Simulation summary

At the r2SCAN meta-GGA level, Sn₂GeAs₄ in P2₁/m, #11 shows an average of the 3 shortest interatomic distances from the As site of 2.593 Å.

At the rev-vdW-DF2 level, B₂NAs in C2/m, #12 shows an average of the 3 shortest interatomic distances from the As site of 2.143 Å.